Simulation summary

When near-interface oxygen vacancy in a-Al2O3/a-InGa3Zn2O8 (0.8 Å into the amorphous InGa3Zn2O8 from interface 2, total charge 0, reaction: the O vacancy + H2 → 2 H on its cations) is calculated with RPBE + transition-state theory with a kT/h prefactor (remark: one path at one site in one model; not checked against measurements), the log10(k_reverse [s⁻¹]) at 125 °C, incl. ZPE is -1.8 and the log10(k_reverse [s⁻¹]) at 400 °C, incl. ZPE is 4.5.
We ran binary-encounter-Bethe (BEB) theory on Hartree-Fock orbitals with an ωB97M-V threshold on gaseous TaCl4(OMe) (name: tetrachloro(methoxo)tantalum) (remark: not checked against measurements; Hartree-Fock's electronic state may differ from DFT's) and found that its Maxwellian EII rate coefficient at kT_e = 2 eV is 2.4e-16 m³/s, its Maxwellian EII rate coefficient at kT_e = 3 eV is 2.6e-15 m³/s, its Maxwellian EII rate coefficient at kT_e = 5 eV is 2.1e-14 m³/s and its Maxwellian EII rate coefficient at kT_e = 10 eV is 1.2e-13 m³/s.
We ran DFT-r2SCAN on an O atom (neighbours Zn at 1.94 Å (which has 4 O), In at 2.14 Å (5 O), In at 2.14 Å (5 O), In at 2.34 Å (7 O)) in amorphous InGaZnO4 (defect-free, quenched sample 7) (remark: not checked against measurements; a learned potential made the glass) and found that its initial-state contribution to the O 1s binding energy shift from the average over O atoms in the defect-free film is -0.04 eV.
When an unsupported Ø 0.55 nm nanowire with [110] axial orientation, made of cubic RuSi (Pm-3m) (8 atoms per repeat, as Ru4Si4) is calculated with RPBE on rescaled r²SCAN geometries (remark: this method missed its lab check on elements' work functions), the workfunction ϕ is 4.28 eV.
When a surface Mo atom (bonded to H and 10 Mo, and to C of the adsorbate; level with the adsorbate-free surface's top heavy atom; one of 4 alike) beside intact adsorbed HfCp2Me2 on bare Mo(110) (coverage 0.89 per nm²) is calculated with PBEsol ΔSCF on r²SCAN+rVV10 geometries (remark: its lab check passed, but had no case like this; partly dissociated, with a bond stretched by over 18%; at best metastable, as a reacted form is lower), the Mo 3d5/2 core-level binding energy relative to EF (calibrated against one experimental peak) is 227.73 eV and the binding energy offset of the molybdenum 3d5/2 photoemission peak from the substrate's own peak is -0.17 eV.
We ran B3LYP-D4/C-PCM with no outer waters on [As(HPO4)(OH)4]⁻ dissolved in water (trigonal bipyramidal, singlet, ligand bound by 1 phosphoryl O, protonated at phosphoryl O; ligand, in any protonation state: phosphate) and found that its largest harmonic wavenumber is 3772 cm⁻¹.
When CH3CCH3/C54-TiSi2(131) (Si/Ti-terminated, axis convention a < b < c) is calculated with rev-vdW-DF2, the smallest bond length between C of the adsorbate and Ti of the surface is 2.29 Å, the smallest bond length between H of the adsorbate and Ti of the surface is 2.01 Å, the smallest bond length between C of the adsorbate and Si of the surface is 1.90 Å, the length of the longest C-H bond within the adsorbed species is 1.14 Å and the maximum C-C bond length within the adsorbate is 1.53 Å.
When the gas-phase dissociative ionization e⁻ + W(vinyl)Cl5 → WCl5 + C2H3⁺ + 2 e⁻ is calculated with ωB97M-V//ωB97X-D3(BJ) (remark: not checked against measurements; far from the other functionals), the thermochemical threshold at 0 K is 9.68 eV.
When an O atom (bonded to 4 In; 3.86 Å from the defect) at an O vacancy holding two H (charge +2; as one H on metal and a hydroxyl; the missing O was bonded to 1 In, 1 Ga and 1 Zn; nearest metals Ga at 1.8 Å, Zn at 2.1 Å, In at 2.1 Å, Ga at 3.0 Å and Zn at 3.6 Å) in amorphous In-Ga-Zn-O (In:Ga:Zn = 2:1:1) is calculated with LAK on r²SCAN geometries (remark: such values missed their lab check; a learned potential made the glass; includes a lasting rearrangement of the glass), the nuclear quadrupole coupling constant C_Q of ¹⁷O is -2.41 MHz.
When the bimolecular gas-phase exchange TaF5 + SiH2Cl2 → TaHF4 + SiHCl2F is calculated with CCSD(T)//ωB97X-D3(BJ) (remark: not checked against measurements; its basis overbinds saddles with such heavy atoms, so the barrier is probably too low), the singlet TS enthalpy relative to isolated reactants (T = 298 K) is 60.2 kJ mol⁻¹.
We ran r²SCAN+rVV10 on (benzene)(1,3-cyclohexadiene)ruthenium adsorbed on bare W(110) (1.13 nm² cell) (remark: crowded by its periodic images; the adsorbed molecule has a nearly broken bond) and found that its energy change on adsorption of the intact molecule (negative if bound) is -5.32 eV.
When hydroxylated monoclinic HfO2(-111), with 2.3 terminal OH and 2.3 bridging OH per nm², after replacing 0.8 OH per nm² by F (1.31 nm² cell) is calculated with r²SCAN+rVV10, the broken back-bond count per simulation cell is 0.0.
We ran ωB97M-V//r²SCAN+rVV10 on N2 on the hydroxylated (001) facet of anatase-phase TiO2 carrying 4.7 terminal OH groups per nm² (coverage 0.78 per nm², intact) (remark: not checked against measurements; the real surface's reconstruction is left out) and found that its ΔE_ads (negative means binding) is -0.18 eV.
We ran DFT-PBEsol on polar orthorhombic (Pca21) ZrO2 with Mo on 6.25% of the cation sites and compensating vacancies on 3.12% of the cation sites (stress-free, one quasi-random Zr29Mo2O64 cell, single domain, axis 1 the long one and 3 along the polarization as counted from fluorite) (remark: not checked against measurements) and found that its C11 is 283 GPa, its C22 is 323 GPa, its C33 is 314 GPa, its C23 is 106 GPa, its C13 is 81 GPa and its C12 is 110 GPa.
We ran r²SCAN-D4//ωB97X-D3(BJ) on gaseous Cr(CO)4 (name: tetracarbonylchromium) (remark: not checked against measurements) and found that its electron affinity (vertical) is 1.69 eV, its adiabatic electron affinity is 2.01 eV and its vertical detachment energy of the anion is 2.13 eV.
We ran ωB97M-V/SMD//B3LYP-D4 on the first intermediate in the aqueous cleavage of the Ge-Si bond of GeH(SiH3)F-SiH3 (a cluster model of SiGe) by F⁻ (3 further explicit waters, etchant at 1 mol/L, associative path; at this point: adduct) and found that its Wiberg bond order (WBO) of the germanium–silicon bond to the leaving group is 0.97, its IAO charge on the central Ge atom is 0.56 e and its IAO charge q(Si) of the leaving atom is 0.42 e.
Measurements on Ir (fcc, Fm-3m) find a work function of 5.27 eV (298 K). When the (335) cubic Ir surface (Fm-3m) (unreconstructed, vicinal to (111)) is calculated with LDA on rescaled PBEsol geometries (remark: not checked against measurements), the E_vac − EF is 5.7 eV.
We ran r²SCAN+rVV10 on SiMe3(OMe) adsorbed on amorphous Al2O3 with 7.2 OH per nm² (coverage 0.90 per nm², intact) (remark: one small patch, and a learned potential made the glass; the surface is metastable, as it has a lower form) and found that its shortest O_ads–Al_surf bond distance is 1.98 Å, its maximum adsorption-induced Si–O bond length change is 0.073 Å and its maximum adsorption-induced C–O bond length change is 0.039 Å.
When the reaction Ge2H6 → GeH2(GeH3)* + H* (opening one of the surface's Si-Si bonds) on Si(100)-(2×1), with one H on each dimer atom (1.18 nm² cell) is calculated with optB88-vdW//r²SCAN+rVV10 (remark: r2SCAN+rVV10 missed its lab check on barriers), the transition-state energy relative to the adsorbed state is 2.13 eV and the transition-state level, with the zero of energy at the separated reactants is 1.67 eV.
We ran r²SCAN-D4//ωB97X-D3(BJ) on the gas-phase ion-pair formation e⁻ + 4-NCC6H4NH2 → C7H4N⁺ (SMILES N#Cc1cc[c]cc1) + NH2⁻ + e⁻ (parent molecule: 4-aminobenzonitrile) (remark: not checked against measurements) and found that its thermochemical threshold at 0 K is 12.67 eV.
We ran a collision-limit estimate on ωB97M(2)//PBE0-D3(BJ) on the gas-phase reaction Cr(CO)5(PMe3) → Cr(CO)5 + PMe3 (remark: not checked against measurements) and found that its maximum possible log10 k∞ at 200 °C, k∞ in s⁻¹ is -7.0, its maximum possible log10 k∞ at 300 °C, k∞ in s⁻¹ is -2.5 and its maximum possible log10 k∞ at 400 °C, k∞ in s⁻¹ is 0.6.
We ran r²SCAN+rVV10 on the band of the bend of NH bonded to two Si (mixed with the torsion of NH2 bonded to Si; the 4th highest in wavenumber of 4 such; one mode per cell) at the reacting site before the step N-HfCl3* + NH3 → N-HfCl2(NH2)* + HCl (earlier: HfCl4 binds at N-H and loses Cl as HCl) on β-Si3N4(0001) with 6.0 NH2/nm² and 6.0 NH/nm² (1.5 nm² cell) and found that its contribution of the assigned motion to the band is 54 %.
We ran RPBE on Ni diffusion along the Σ5 (001) twist grain boundary in fcc Cu (remark: the same calculation in r2SCAN missed its lab check) and found that its Em of the substitutional Ni–Cu vacancy pair along [310] is 0.44 eV and its Em of the substitutional Ni–Cu vacancy pair along [-130] is 0.46 eV.
We ran DFT-r2SCAN on Mn on Zr's site in rock-salt ZrN (Fm-3m) (remark: not checked against measurements) and found that its defect relaxation volume is -1.9 Å^3, its solute local moment is 4.2 μB, its defect-induced magnetic moment change ΔM is 4.4 μB, its dE_f/dε for biaxial strain in the (001) plane, tension positive is 49 meV/% and its strain coefficient of the formation energy for uniaxial stress along [100], tension positive is 20 meV/%.
When the oxidative addition reaction Ir(CH2CHCH2)(CO)2 + H2 → IrH2(CH2CHCH2)(CO)2 in the gas phase is calculated with ωB97X-D3(BJ), the singlet TS entropy with respect to the isolated reactants (step 1 of 2, 298 K, 1 bar) is -101.6 J/(mol K) and the ΔZPE‡ relative to separated reactants (singlet path, step 1 of 2) is 4.5 kJ mol⁻¹.
When splitting of chemisorbed HCN into adsorbed CN and a hydrogen adatom on Si-terminated MoSi2(112) with the tetragonal structure is calculated with r²SCAN+rVV10//rev-vdW-DF2 (remark: the same calculation in rev-vdW-DF2 missed its lab check), the Ea,app (from the gas-phase reactant) is -0.48 eV.
We ran r²SCAN-D4/SMD//B3LYP-D4 on the aqueous cleavage of the Ti-N bond of Ti(OH)3-NHTi(OH)3 (a cluster model of the oxidised surface of a nitride of Ti) by Cl⁻ (3 further explicit waters, etchant at 1 mol/L, a path on which the metal first binds the new group) (remark: this method missed its lab check; a lower path may exist; the metal has fewer neighbors than in many solids, so may react far more easily than its film; the metal may hold too few waters; ωB97M-V's barriers on metals are below measured ones; forms with a further bridge, which can be much lower, were left out) and found that its activation free energy at 25 °C (largest rise from the reactants or any earlier minimum) is 94.2 kJ mol⁻¹ and its log10(k_Eyring/s⁻¹) per bond at 25 °C with 1 mol/L etchant is -3.7.
We ran scalar-relativistic r²SCAN on an isolated pair of neutral Sb atoms (lowest electronic state found, relative to the separate atoms) (remark: not checked against measurements) and found that its interatomic potential energy U(r) at r = 0.8 Å is 747.0 eV, its interatomic potential energy U(r) at r = 0.9 Å is 477.2 eV, its interatomic potential energy U(r) at r = 1 Å is 302.7 eV, its interatomic potential energy U(r) at r = 1.1 Å is 193.3 eV, its interatomic potential energy U(r) at r = 1.2 Å is 125.1 eV and its interatomic potential energy U(r) at r = 1.3 Å is 82.04 eV.
When an S atom (bonded to H and C, and to Ga of the surface) of intact adsorbed EtSH on clean (110)-oriented GaAs surface (coverage 0.74 per nm²) is calculated with r²SCAN on r²SCAN+rVV10 geometries, the S Bader charge (ground state) is -0.09 e, the net Bader charge of the core-ionized sulfur atom, core-hole charge included is -0.14 e and the Bader electrons gained by the adsorbate upon core-hole creation (overestimates the charge transfer) is 0.40.
We ran DFT-HSE06 on Ge substituting for W (GeW) in 2H-S2W (P6_3/mmc) and found that its zero-phonon energy for hole capture at a centre of charge -2 is 0.91 eV, its reorganisation energy λ for hole capture by a centre of charge -2 is 0.04 eV, its Eem (radiative h⁺ capture, initial charge -2) is 0.87 eV and its emission FWHM at 300 K for hole capture in charge state -2 is 0.11 eV.
When In in place of one Si atom 4.2 Å below the Si-terminated MnP-type RhSi(011) surface (axes b < a < c) is calculated with BEEF-vdW on rescaled rev-vdW-DF2 geometries (remark: the same calculation in rev-vdW-DF2 missed its lab check on pure metals), the substitution energy E_sub with InH3 gas minus 3/2 H2 as the In reservoir and solid Si as the Si reservoir is 0.09 eV.
When a surface Ni atom (bonded to 6 Al and 4 Ni, and to Mo of the adsorbate; 0.3 Å below the adsorbate-free surface's top heavy atom) beside intact adsorbed MoO2Cl2 on clean (110)-oriented NiAl surface (coverage 1.08 per nm²) is calculated with r²SCAN on r²SCAN+rVV10 geometries, the Ni Bader charge (ground state) is -1.88 e and the net Bader charge of the core-ionized nickel atom, core-hole charge included is -1.25 e.